DFT results

formula  symmetry  expt.  functional  result
triclinic Pb6B10O21  P-1  -  r²SCAN  net magnetic moment 0.00 μB per atom
gallium phosphide (GaP)  -  hole mass = 0.6 m_e (single value)  r2SCAN+D4, averaged at 300 K  mean hole mass 0.40 mₑ